DFT results

1. orthorhombic ScIn2N3 (Cmc21), [001] axis strained by +1%, remaining dimensions unchanged: DFT-PBE strain energy 0.659 meV/atom, uniaxial stress (+ tensile, − compressive) 1.796 GPa
2. AgSrN (P42/mmc): PET-MAD-S 1.6 (machine-learned potential) lowest ω_opt(Γ) (< 0 if imaginary) 37.06 1/cm
3. rhombohedral LiY3Pd2Cd2 (R-3m): DFT-PBE theoretical density 6.147 g/cm³, mean nearest-neighbour (NN) spacing 2.906 Å, lattice constant a 4.682 Å, cell length c 30.36 Å, average Cd-site bond length (6 nearest neighbors) 2.874 Å
4. MoSeTe, isolated sheet, both in-plane lattice constants changed by +1.2%: DFT-PBEsol CBM effective mass 0.60 m0